the gas-phase dissociative electron attachment e⁻ + AlMe(hfac) → Al(hfac) + CH3⁻ (hfac: hexafluoroacetylacetonato) was studied in ωB97M-V//ωB97X-D3(BJ) (remark: not checked against measurements), where its 0 K thermochemical threshold energy equals 2.94 eV. the gas-phase dissociative ionization e⁻ + MoOBr → MoO⁺ + Br + 2 e⁻ was studied in ωB97M-V//ωB97X-D3(BJ) (remark: not checked against measurements; a ground state's spin is unsure), where its 0 K thermochemical threshold energy equals 11.57 eV. Within CCSD(T)//ωB97X-D3(BJ), the dissociative attachment process e + SeF₆ → F⁻ + SeF₅ in the gas phase (remark: not checked against measurements) is found to have a 0 K thermochemical threshold energy of 0.62 eV. the gas-phase dissociative ionization e⁻ + As(tBu) → As⁺ + tBu + 2 e⁻ was studied in ωB97M-V//ωB97X-D3(BJ) (remark: not checked against measurements; an atom's spin-orbit lowering may be too small), where its 0 K thermochemical threshold energy equals 11.68 eV. Within ωB97M-V//ωB97X-D3(BJ), the gas-phase ion-pair formation e⁻ + HNCO → HNC⁺ + O⁻ + e⁻ (parent molecule: isocyanic acid) (remark: not checked against measurements) is found to have a 0 K thermochemical threshold energy of 16.48 eV. the gas-phase EI fragmentation pathway VOBr₂ + e⁻ → VOBr + Br⁺ + 2e⁻ was studied in CCSD(T)//ωB97X-D3(BJ) (remark: not checked against measurements; some of this molecule's thresholds have a large triples correction), where its 0 K thermochemical threshold energy equals 15.24 eV. Within B2GP-PLYP-D3(BJ)//ωB97X-D3(BJ), the dipolar dissociation (DD) channel e⁻ + IrF₃(OH) → F⁻ + [IrF₂(OH)]⁺ + e⁻ (gas phase) (remark: not checked against measurements) is found to have a 0 K thermochemical threshold energy of 10.05 eV. Within PBE0-D3(BJ)//ωB97X-D3(BJ), the gas-phase dissociative electron attachment e⁻ + Ta(OMe)2 → Ta(OMe)⁻ + OCH3 (remark: not checked against measurements; a ground state's spin is unsure) is found to have a 0 K thermochemical threshold energy of 4.84 eV. the reaction AuI(g) + e⁻ → Au⁺(g) + I⁻(g) + e⁻ was studied in B2GP-PLYP-D3(BJ)//ωB97X-D3(BJ) (remark: not checked against measurements; includes a large, rough spin-orbit shift), where its 0 K thermochemical threshold energy equals 8.64 eV. O atom elimination from ReOF₄ upon gas-phase electron capture to leave the ReF₄⁻ anion was studied in ωB97M-V//ωB97X-D3(BJ) (remark: not checked against measurements; far from the other functionals; a ground state's spin is unsure), where its 0 K thermochemical threshold energy equals 2.91 eV. Within PBE0-D3(BJ)//ωB97X-D3(BJ), the gas-phase dissociative electron attachment e⁻ + SiHMe(OEt) → SiH(OEt)⁻ + CH3 (remark: not checked against measurements) is found to have a 0 K thermochemical threshold energy of 1.89 eV. O atom elimination from POBr₂ upon gas-phase electron capture to leave the PBr₂⁻ anion was studied in r2SCAN-D4//ωB97X-D3(BJ) (remark: not checked against measurements), where its 0 K thermochemical threshold energy equals 3.40 eV.